First-principles data

formula; functional; minimum bond length from adsorbed-species chlorine to surface scandium [angstrom]; minimum bond length from adsorbed-species bromine to surface scandium [angstrom]; adsorbate Cl–Si bond length [angstrom]; longest silicon-bromine bond length in the adsorbate [angstrom]
SiBr3Cl surface species on ScSi(010) with Sc and Si in the topmost layer (axis lengths c < a < b); rev-vdW-DF2; 2.86; 2.80; 2.38; 2.70